Simulation summary

r²SCAN gives ZnCdMg$_{2}$Te$_{4}$ [Cm] (remark: doubtful: it includes the strain energy of another functional's geometry) an energy of mixing from Cd3ZnTe4 and Mg3ZnTe4 in the Cm structure of 0.996 meV/atom.